Simulation summary

| formula | system | method | remark | result |
|---|---|---|---|---|
| hydrogen-terminated silicon (111) surface (one H per topmost atom) after uptake of 1.7 HCl per square nanometer | recoil ejection of H from the surface, kick along the outward normal to the H atom, which has 1 H-Si bond to the surface and is outermost, 1.15 nm² cell at 0 K, one trajectory after a recoil of 4.131 eV | r2SCAN molecular dynamics | - | increase in potential energy at t = 1.98 fs 0.81 eV; increase in potential energy at t = 4.34 fs 2.10 eV; increase in potential energy at t = 7.51 fs 3.00 eV; increase in potential energy at t = 11.71 fs 3.40 eV; increase in potential energy at t = 18.8 fs 3.65 eV |
| initially clean Ru(10-10) surface with O at a coverage of 13.1 × 10¹⁴ cm⁻² | recoil ejection of RuO from the surface, kick along the outward normal to the group RuO as a whole with ligands that it shared with its neighbours, which has 8 Ru-Ru, 2 Ru-O and 2 O-Ru bonds to the surface and whose Ru lies 1.59 Å below the highest atom, 0.92 nm² cell at 0 K, one trajectory after a recoil of 10.74 eV | r2SCAN molecular dynamics | - | increase in potential energy at t = 146.07 fs 8.57 eV; increase in potential energy at t = 200.06 fs 8.47 eV |
| m-HfO2(-111) fluorinated to 18.3 F atoms/nm² | one impact of a neutral 5 eV F atom, incident along the normal, aimed at a point 0.1 Å from the highest Hf atom, on a line that passes 0.54 Å from F 1.8 Å above the top and 0.10 Å from Hf at the top, slab at 0 K, depths below the host's highest atom, negative above it | r2SCAN molecular dynamics | the total energy wasn't well conserved; one trajectory, not a mean | increase in potential energy at t = 73.8 fs 2.40 eV; increase in potential energy at t = 92.6 fs 2.41 eV; increase in potential energy at t = 121 fs 1.82 eV; increase in potential energy at t = 148 fs 2.29 eV; increase in potential energy at t = 190 fs 2.02 eV; increase in potential energy at t = 229 fs 1.73 eV |
| clean Mo(110) | one impact of a neutral 25 eV Ne atom, incident along the normal, on a line that passes 0.87 Å from Mo at the top and 0.84 Å from Mo 2.1 Å below the top, slab at 0 K, depths below the host's highest atom, negative above it | r2SCAN molecular dynamics | one trajectory, not a mean | increase in potential energy at t = 33.5 fs 7.61 eV; increase in potential energy at t = 45.8 fs 5.74 eV; increase in potential energy at t = 51.4 fs 5.80 eV; increase in potential energy at t = 57 fs 5.48 eV; increase in potential energy at t = 68.1 fs 5.80 eV; increase in potential energy at t = 112.5 fs 7.71 eV |
| bare GaP(110) | recoil ejection of P from the surface, kick along the outward normal to the P atom, which has 4 P-Ga bonds to the surface and lies 2.13 Å below the highest atom, 1.25 nm² cell at 0 K, one trajectory after a recoil of 11.29 eV | r2SCAN molecular dynamics | - | increase in potential energy at t = 6.54 fs 1.23 eV; increase in potential energy at t = 13.72 fs 3.12 eV; increase in potential energy at t = 21.58 fs 3.55 eV; increase in potential energy at t = 30 fs 4.82 eV; increase in potential energy at t = 41.14 fs 6.51 eV; increase in potential energy at t = 52.16 fs 7.22 eV |
| α-Al2O3(0001) surface with 15.3 nm⁻² bridging OH groups | recoil ejection of Al from the surface, kick along the outward normal to the Al atom, which has 6 Al-O bonds to the surface and lies 1.76 Å below the highest atom, 1.37 nm² cell at 0 K, one trajectory after a recoil of 8.111 eV | r2SCAN molecular dynamics | may be off, as the trajectory didn't conserve energy well | increase in potential energy at t = 7.47 fs 2.30 eV; increase in potential energy at t = 17.02 fs 3.13 eV; increase in potential energy at t = 30.7 fs 4.95 eV; increase in potential energy at t = 54.94 fs 5.31 eV; increase in potential energy at t = 96.93 fs 4.89 eV; increase in potential energy at t = 127.67 fs 5.71 eV |
| reconstructed bare β-Ga2O3(010) | recoil ejection of O from the surface, kick 25° from the outward normal at a random open azimuth to the O atom, which has 2 O-Ga bonds to the surface and is outermost, 1.37 nm² cell at 0 K, one trajectory after a recoil of 9.37 eV | r2SCAN molecular dynamics | - | increase in potential energy at t = 73.08 fs 6.76 eV |
| (100) face of TiN with no adsorbed species | one impact of a neutral 25 eV Ar atom, incident along the normal, on a line that passes 0.63 Å from N at the top and 1.49 Å from Ti 0.2 Å below the top, slab at 0 K, depths below the host's highest atom, negative above it | r2SCAN molecular dynamics | one trajectory, not a mean | increase in potential energy at t = 205.8 fs 7.43 eV; increase in potential energy at t = 415.4 fs 5.69 eV |
| α-cristobalite SiO2(101) with 2.4 OSiMe3 and 2.4 OH per nm² | recoil ejection of Si(CH3)3 from the surface, kick along the outward normal to the group Si(CH3)3 as a whole, which has 1 Si-O bond to the surface and whose Si lies 2.25 Å below the highest atom, 1.63 nm² cell at 0 K, one trajectory after a recoil of 9.128 eV | r2SCAN molecular dynamics | - | increase in potential energy at t = 122.8 fs 6.39 eV; increase in potential energy at t = 148.3 fs 6.31 eV |
| substrate-free graphene | recoil ejection of C from the surface, kick 25° from the outward normal at a random open azimuth to the C atom, which has 3 C-C bonds to the surface and is outermost, 3.91 nm² cell at 0 K, one trajectory after a recoil of 22.07 eV | r2SCAN molecular dynamics | - | increase in potential energy at t = 3.43 fs 3.46 eV; increase in potential energy at t = 6.77 fs 8.18 eV; increase in potential energy at t = 10.79 fs 11.83 eV; increase in potential energy at t = 14.86 fs 13.78 eV; increase in potential energy at t = 20.75 fs 15.64 eV; increase in potential energy at t = 27.84 fs 16.96 eV |
| Si3N4 (amorphous, rearranged, with NH2 and NH) | one impact of a neutral 50 eV Ar atom, incident along the normal, on a line that passes 1.32 Å from N 3.1 Å below the top and 1.86 Å from N 2.8 Å below the top, slab at 0 K, depths below the host's highest atom, negative above it | r2SCAN molecular dynamics | one trajectory, not a mean; a learned potential made the glass | increase in potential energy at t = 260 fs 20.69 eV |
| bare Si0.5Ge0.5(100), with buckled dimers (p(2×2)) | one impact of a neutral 50 eV Ar atom, incident at 75° from the normal, on a line that passes 1.37 Å from Ge 1.4 Å below the top and 1.78 Å from Si 0.9 Å below the top, slab at 0 K, depths below the host's highest atom, negative above it | r2SCAN molecular dynamics | one trajectory, not a mean | increase in potential energy at t = 0.8 fs 0.00 eV; increase in potential energy at t = 5 fs 0.03 eV; increase in potential energy at t = 9.2 fs 0.08 eV; increase in potential energy at t = 13.4 fs 0.11 eV; increase in potential energy at t = 17.6 fs 0.08 eV; increase in potential energy at t = 21.8 fs 0.03 eV |
| initially clean W(110) surface with O at a coverage of 4.7 × 10¹⁴ cm⁻² | recoil ejection of WO from the surface, kick along the outward normal to the group WO as a whole with ligands that it shared with its neighbours, which has 10 W-W, 1 W-O and 2 O-W bonds to the surface and whose W lies 1.15 Å below the highest atom, 0.85 nm² cell at 0 K, one trajectory after a recoil of 16.07 eV | r2SCAN molecular dynamics | - | increase in potential energy at t = 14.51 fs 2.01 eV; increase in potential energy at t = 29.15 fs 3.58 eV; increase in potential energy at t = 44.85 fs 5.07 eV; increase in potential energy at t = 62.08 fs 7.08 eV; increase in potential energy at t = 80.08 fs 8.35 eV; increase in potential energy at t = 104.08 fs 10.92 eV |
| initially bare Cu(111), then modified (added H: 27.3 per nm²) | recoil ejection of Cu from the surface, kick along the outward normal to the Cu atom, which has 9 Cu-Cu and 4 Cu-H bonds to the surface and lies 0.98 Å below the highest atom, 0.66 nm² cell at 0 K, one trajectory after a recoil of 6.027 eV | r2SCAN molecular dynamics | may be off, as the trajectory didn't conserve energy well | increase in potential energy at t = 104.25 fs 4.18 eV; increase in potential energy at t = 129.84 fs 4.36 eV; increase in potential energy at t = 161.63 fs 4.79 eV; increase in potential energy at t = 194.51 fs 5.08 eV; increase in potential energy at t = 229.21 fs 5.13 eV |
| monolayer MoS2 with 8.6 H per nm² added | recoil ejection of H2S from the surface, kick along the outward normal to the group H2S as a whole, which has 1 S-Mo bond to the surface and whose S lies 0.66 Å below the highest atom, 1.40 nm² cell at 0 K, one trajectory after a recoil of 0.1942 eV | r2SCAN molecular dynamics | - | increase in potential energy at t = 57.99 fs 0.08 eV; increase in potential energy at t = 130.59 fs -0.09 eV; increase in potential energy at t = 185.59 fs -0.26 eV; increase in potential energy at t = 225.19 fs -0.39 eV; increase in potential energy at t = 260.39 fs -0.40 eV; increase in potential energy at t = 297.79 fs -0.37 eV |